First-principles data

r2SCAN run on AlGa3N4 [Pmn2_1, #31], temperature: 300 finished: lattice thermal conductivity along the most conductive direction at 300 K (BTE, r2SCAN) = 134.01 W/m-K, r2SCAN-BTE orientationally averaged lattice thermal conductivity at 300 K in the isotopically pure limit = 141.55 W/m-K, fractional four-phonon contribution to the inverse lifetime of heat-carrying phonons at 300 K from Boltzmann transport theory at the r2SCAN level = 2.9 %, cutoff MFP giving half of the total lattice thermal conductivity at 300 K by the BTE with the r2SCAN meta-GGA = 639.4 nm, κL along a at 300 K (BTE, r2SCAN) = 133.25 W/m-K, phonon thermal conductivity along b at 300 K from r²SCAN Boltzmann transport calculations = 128.49 W/m-K
r2SCAN run on Ti3ZnN2 [P6_3/mmc, #194] finished: volume per atom = 11.9 Å³/atom
r2SCAN run on Sc31N32 [Pm-3m] finished: D_calc = 4.21 g/cm³, E_compound − E_competing phases = 89 meV/atom, crystal binding energy relative to isolated atoms = 6.47 eV/atom, DOS at the Fermi level = 0.11 per eV per atom
r2SCAN+rVV10 run on CuSbI [R-3m], (0001) surface finished: surface energy σ = 0.13 J m⁻²
r2SCAN run on CuCsPSe3 [P2_1/c, #14] finished: D_calc = 4.41 g/cm³, crystal binding energy relative to isolated atoms = 3.24 eV/atom
PBEsol run on TaNb5InBi [Pmm2] finished: heat of formation = 0.01 eV/atom
r2SCAN's bands fitted to HSE06's (with spin-orbit coupling) run on Au3CsS2 [P-3m1, #164], temperature: 900, bands: hse06, carriers: holes, doping: 19 finished: SOC-included HSE06 gap of the input bands = 2.70 eV
r2SCAN, of the electrons alone, at long wavelengths run on WNbCsO6 [Cc, #9] finished: optical birefringence = 0.080, n = 2.147
r2SCAN run on Cu3GaS4 [P2221] finished: reflectance difference between polarizations at 633 nm = 3 points, imaginary part of the interband dielectric function averaged over 800–2500 nm = 12.7, spectrally averaged (700–1350 nm) volume-normalised absorption of a small nanosphere in water = 35.4 μm² per μm³, spectrally averaged (400–700 nm) volume-normalised absorption of a small nanosphere in water = 6.3 μm² per μm³
r2SCAN+rVV10 run on GeCl3 [R-3c, #167] finished: total magnetic moment per atom = 0.00 Bohr magnetons per atom
r2SCAN+U run on Mo2SnO6 [P2_1/c, #14] finished: calculated min. direct gap = 0.54 eV
Boltzmann equation in r2SCAN run on Ta2Tl2Si3O12 [P2_13, #198], temperature: 300 finished: Tr(κL)/3 at 300 K from DFT (r2SCAN) and the Boltzmann transport equation = 0.84 W/m-K, lowest directional κL at 300 K (r2SCAN, phonon BTE) = 0.84 W/m-K, lattice thermal conductivity anisotropy ratio κ_max/κ_min at 300 K (BTE, r2SCAN) = 1.00, mean fractional phonon linewidth ⟨Γ/ω⟩ at T = 300 K from r²SCAN = 4.2 %, fractional contribution of intermode tunnelling to κph at T = 300 K from the phonon Boltzmann equation in r2SCAN = 65.25 %
HSE06 run on CuAu-ordered CGSe finished: calculated min. direct gap = 0.95 eV [lab value: CuGaSe2 (chalcopyrite, I-42d): band gap = 1.73 eV (low temperature)]
PBEsol run on Rh2Te [Fm-3m, #225], (211) facet finished: work function = 4.61 eV
r2SCAN run on GaCo4Fe3 [Im-3m, #229], (211) facet finished: surface energy σ = 2.78 J m⁻²
HSE06 run on λ-ditantalum pentoxide [Pbam, #55] finished: calculated VBM–CBM gap = 3.77 eV [lab value: Ta2O5 (phase not stated): band gap = 3.85 eV (crystalline)]